DFT results

Formula & Space group & System & Method & Remark & Result \\
\hline
Au₃Pt & Pmm2 & zinc dopant on a platinum site (ZnPt), 1 in 8 & DFT-PBEsol & - & density of states within about 0.4 eV of the Fermi level 0.403 states/eV per atom \\
silver indium selenide (AgInSe₂) & R-3m & scandium dopant on a silver site (ScAg), 1 in 7 & N12 & - & density of states within about 0.4 eV of the Fermi level 0.165 states/eV per atom \\
Pd₂Pt₉Ti & P4/mmm & - & BEEF-vdW & - & density of states within about 0.4 eV of the Fermi level 1.142 states/eV per atom \\
Bi₄SeS₂ & C2/m & - & rev-vdW-DF2 & - & density of states within about 0.4 eV of the Fermi level 0.210 states/eV per atom; energy of mixing from Bi4Se3 and Bi4S3 in the R-3m structure 11.13 meV/atom \\
MgRh4Al3 & P4/mmm & neutral He interstitial, 32-atom cell & v2-sregTM & - & density of states within about 0.4 eV of the Fermi level 0.198 states/eV per atom \\
InPd₁₄Zr & P4/mmm & neutral indium-on-palladium antisite defect (InPd) (site 3 of 5), 32-atom cell & r2SCAN+D3(BJ)-ATM & - & density of states within about 0.4 eV of the Fermi level 0.834 states/eV per atom \\
PtPd9Ag2 & P4/mmm & neutral Ag-on-Pd antisite (site 4 of 4), 24-atom cell & DFT-HSE06 & - & density of states within about 0.4 eV of the Fermi level 0.848 states/eV per atom \\
Nb2C & Pnma & - & DFT-r2SCAN & - & density of states within about 0.4 eV of the Fermi level 0.377 states/eV per atom \\
SnWTa₂S₈ & P1 & nitrogen dopant on a sulfur site (NS) (site 4 of 8), 1 in 16 & DFT-HSE06 & - & density of states within about 0.4 eV of the Fermi level 0.231 states/eV per atom \\
W₂NbS₃Te₃ & Cm & neutral missing tungsten atom (VW) (10-fold site), 27-atom cell & DFT (LDA) & - & density of states within about 0.4 eV of the Fermi level 0.453 states/eV per atom \\
Y2Ni4ZnAs3 & P-4m2 & neutral Y vacancy, 30-atom cell & r2SCAN+rVV10 & - & density of states within about 0.4 eV of the Fermi level 0.564 states/eV per atom \\
Sn₂Rh₂Cu & Pmma & - & DFT-PBEsol & - & density of states within about 0.4 eV of the Fermi level 0.479 states/eV per atom \\
Ag₅AuY₆ & P2/m & - & HISS & - & density of states within about 0.4 eV of the Fermi level 0.521 states/eV per atom \\
Co₆Ti₂B & Fm-3m & palladium dopant on a cobalt site (PdCo), 1 in 24 & DFT-r2SCAN & doubtful & density of states within about 0.4 eV of the Fermi level 0.381 states/eV per atom; spin polarisation near the Fermi level -48.41 %; net spin moment of the cell 10.72 μB; largest spin moment on one atom 0.876 μB \\
PtNb₂Ti & P4₂/mmc & neutral niobium-on-titanium antisite defect (NbTi), 32-atom cell & r2SCAN+SOC & doubtful: the k-mesh, or the interpolation on it, may be too coarse & density of states within about 0.4 eV of the Fermi level 0.827 states/eV per atom \\
AlMo₂WN₄ & P3m1 & neutral hydrogen at an interstitial site (Hᵢ), 32-atom cell & DFT-HSE06 & - & density of states within about 0.4 eV of the Fermi level 0.365 states/eV per atom \\
ZnTi₂N MAX phase & - & magnesium dopant on a titanium site (MgTi), 1 in 16 & DFT-HSE06 & - & density of states within about 0.4 eV of the Fermi level 0.353 states/eV per atom \\
In₃AuCa₃Si₂ & P-62m & - & optB88-vdW & - & density of states within about 0.4 eV of the Fermi level 0.241 states/eV per atom \\
RhAg₂Cl₆ & R-3 & neutral missing chlorine atom (VCl), 36-atom cell & HSE06+D3(BJ) & - & density of states within about 0.4 eV of the Fermi level 0.536 states/eV per atom \\
Ga3AlSb4 & I222 & Cd substituting for Ga (site 2 of 2), 1 in 9 & DFT-r2SCAN & - & density of states within about 0.4 eV of the Fermi level 0.361 states/eV per atom \\
BaFeSi3 & I4mm & neutral Fe vacancy, 25-atom cell & optB86b-vdW & - & density of states within about 0.4 eV of the Fermi level 0.581 states/eV per atom \\
3R-niobium diselenide & - & - & GFN1-xTB (tight binding) & doubtful: it relaxed to a cell whose proportions differ from the given one's by over 8% & density of states within about 0.4 eV of the Fermi level 1.121 states/eV per atom \\
SnZnTi₂ & I4/mmm & - & DFT-HSE06 & - & density of states within about 0.4 eV of the Fermi level 0.506 states/eV per atom \\
Mo₇V₂ & P-3m1 & - & r2SCAN+rVV10+SOC & - & density of states within about 0.4 eV of the Fermi level 0.533 states/eV per atom \\
Al₂CuHf & P4/mmm & zirconium dopant on a hafnium site (ZrHf), 1 in 8 & DFT-r2SCAN & - & density of states within about 0.4 eV of the Fermi level 0.351 states/eV per atom \\
B2 AlPd & - & - & optPBE-vdW & doubtful & density of states within about 0.4 eV of the Fermi level 0.342 states/eV per atom \\
ordered YNiAl₁.₅Ga₀.₅ & Cm & - & DFT-HSE06 & - & density of states within about 0.4 eV of the Fermi level 0.342 states/eV per atom; shear modulus (Hill average) 60.90 GPa; Young's modulus (Hill average) 150.9 GPa; highest zone-centre vibration of the computed cell 354.9 cm⁻¹; energy of mixing from YNiGa2 and YNiAl2 in the Cmcm structure -1.490 meV/atom; Poisson's ratio (Hill average) 0.239 \\
Sn₃AgRh₄Sr₂ & P-4m2 & - & HISS & - & density of states within about 0.4 eV of the Fermi level 0.298 states/eV per atom \\
NbRuNiAl & I-4m2 & Ir substituting for Ru, 1 in 8 & DFT-PBEsol & - & density of states within about 0.4 eV of the Fermi level 0.690 states/eV per atom \\
hexagonal Mn3Sn & P63/mmc & In substituting for Sn, 1 in 6 & BEEF-vdW & doubtful: the result may owe much to the strain of another method's geometry & density of states within about 0.4 eV of the Fermi level 1.000 states/eV per atom; spin polarisation near the Fermi level -35.57 %; net spin moment of the cell 56.97 μB; largest spin moment on one atom 3.209 μB \\
Zr₃C₂Sn MAX phase & - & molybdenum dopant on a zirconium site (MoZr) (3-fold site), 1 in 18 & DFT-r2SCAN & - & density of states within about 0.4 eV of the Fermi level 0.329 states/eV per atom \\
Ni₂PdCoSi₄ & Pm & - & DFT (LDA) & - & density of states within about 0.4 eV of the Fermi level 0.294 states/eV per atom \\